According to r2SCAN + Landauer transport, Mn occupying Ni sites at a symmetric tilt boundary in CsCl-type NiAl (Σ = 5, boundary plane (210), tilt axis [001]) (solute coverage of 1.36 nm⁻²) (remark: this method missed its lab check on pure metals' clean boundaries; what a magnetic solute adds depends strongly on the functional; may not be converged) has a specific resistance added to the clean boundary's of 0.138 fΩ m², a specific resistance of 0.955 fΩ m², a mean electron reflection probability of 49.3 % and a Landauer conductance per area of 0.5160 ×10¹⁵ S/m².
At the LAK + Landauer transport level, sulfur at the (21-31) twin interface in hexagonal close-packed ruthenium (interstitial, 3.21 solute atoms/nm²) (remark: the same calculation in r2SCAN missed its lab check on pure metals' clean boundaries; may not be converged) shows a specific resistance added to the clean boundary's of -0.012 fΩ m², a specific resistance of 0.766 fΩ m², a mean electron reflection probability of 53.7 % and a Landauer conductance per area of 0.7015 ×10¹⁵ S/m².
At the PBEsol + Landauer transport level, W substituting for Al at the Σ7 (321)[-111] symmetric tilt grain boundary in CsCl-type RuAl (3.0 solute atoms per nm²) (remark: the same calculation in r2SCAN missed its lab check on pure metals' clean boundaries; the solute hardly binds there; the solute's site lies off the boundary plane; may not be converged) shows a specific resistance added to the clean boundary's of 0.71 fΩ m², a specific resistance of 1.78 fΩ m², a mean electron reflection probability of 70.9 % and a Landauer conductance per area of 0.3987 ×10¹⁵ S/m².
At the LAK + Landauer transport level, W substituting for Ni at the (011) twin boundary in MnP-type NiSi (1.51 solute atoms per nm²) (remark: the same calculation in r2SCAN missed its lab check on pure metals' clean boundaries; may not be converged) shows a specific resistance added to the clean boundary's of 0.13 fΩ m², a specific resistance of 2.02 fΩ m², a mean electron reflection probability of 53.0 % and a Landauer conductance per area of 0.2630 ×10¹⁵ S/m².
At the r2SCAN + Landauer transport level, Al substituting for Si at the (101) twin boundary in C54 TiSi2 (2.49 solute atoms per nm², with a the shortest axis and c the longest) (remark: this method missed its lab check on pure metals' clean boundaries; may not be converged) shows a specific resistance added to the clean boundary's of 0 fΩ m², a specific resistance of 0.982 fΩ m², a mean electron reflection probability of 38.7 % and a Landauer conductance per area of 0.3944 ×10¹⁵ S/m².
At the LAK + Landauer transport level, Zn at the Σ11 (113)[1-10] symmetric tilt grain boundary in fcc Al (substituting for Al, 1.08 solute atoms per nm²) (remark: the same calculation in r2SCAN missed its lab check on pure metals' clean boundaries; may not be converged) shows a specific resistance added to the clean boundary's of 0.009 fΩ m², a specific resistance of 0.370 fΩ m², a mean electron reflection probability of 34.2 % and a Landauer conductance per area of 0.9263 ×10¹⁵ S/m².
According to r2SCAN + Landauer transport, Ti substituting for Sc at the Σ3 (112)[1-10] symmetric tilt grain boundary of L1₂ Al₃Sc (solute coverage of 0.61 nm⁻²) (remark: this method missed its lab check on pure metals' clean boundaries; may not be converged) has a specific resistance added to the clean boundary's of 0.020 fΩ m², a specific resistance of 1.80 fΩ m², a mean electron reflection probability of 50.3 % and a Landauer conductance per area of 0.2795 ×10¹⁵ S/m².
At the r2SCAN + Landauer transport level, Cl solute at the Σ9 (114)[1-10] STGB in fcc Ir (dopant on Ir site, 3.19 dopant atoms/nm²) (remark: this method missed its lab check on pure metals' clean boundaries; a lower structure may exist; may not be converged) shows a specific resistance added to the clean boundary's of 0.176 fΩ m², a specific resistance of 0.726 fΩ m², a mean electron reflection probability of 59.8 % and a Landauer conductance per area of 0.8239 ×10¹⁵ S/m².
According to r2SCAN + Landauer transport, magnesium at a Σ7 (321)[-111] symmetrical tilt grain boundary in face-centered cubic rhodium (dopant on Rh site, 3.7 dopant atoms/nm²) (remark: this method missed its lab check on pure metals' clean boundaries; the solute changed the boundary's structure; may not be converged) has a specific resistance added to the clean boundary's of 0.152 fΩ m², a specific resistance of 0.656 fΩ m², a mean electron reflection probability of 60.3 % and a Landauer conductance per area of 0.9190 ×10¹⁵ S/m².
According to LAK + Landauer transport, the Si-decorated Σ17 [001](530) symmetric tilt GB of bcc-W (interstitial, 1.14 solute atoms/nm²) (remark: the same calculation in r2SCAN missed its lab check on pure metals' clean boundaries; may not be converged) has a specific resistance added to the clean boundary's of -0.12 fΩ m², a specific resistance of 1.65 fΩ m², a mean electron reflection probability of 54.8 % and a Landauer conductance per area of 0.3325 ×10¹⁵ S/m².
At the LAK + Landauer transport level, interstitial N at the Σ5 (310)[001] symmetric tilt grain boundary in θ-CuAl2 (solute coverage of 2.2 nm⁻²) (remark: the same calculation in r2SCAN missed its lab check on pure metals' clean boundaries; may include another fault beside the boundary; may not be converged) shows a specific resistance added to the clean boundary's of 0.355 fΩ m², a specific resistance of 0.879 fΩ m², a mean electron reflection probability of 44.4 % and a Landauer conductance per area of 0.5049 ×10¹⁵ S/m².
At the r2SCAN + Landauer transport level, Mg at the Σ11(113)[1-10] STGB in bcc Mo (dopant on Mo site, 3.04 dopant atoms/nm²) (remark: this method missed its lab check on pure metals' clean boundaries; may not be converged) shows a specific resistance added to the clean boundary's of 0.207 fΩ m², a specific resistance of 1.07 fΩ m², a mean electron reflection probability of 56.5 % and a Landauer conductance per area of 0.5307 ×10¹⁵ S/m².
At the r2SCAN + Landauer transport level, Al at the Σ19 (331)[1-10] symmetric-tilt GB of fcc Cu (dopant on Cu site, 0.9 dopant atoms/nm²) (remark: this method missed its lab check on pure metals' clean boundaries; may not be converged) shows a specific resistance added to the clean boundary's of 0.012 fΩ m², a specific resistance of 0.266 fΩ m², a mean electron reflection probability of 23.5 % and a Landauer conductance per area of 0.8842 ×10¹⁵ S/m².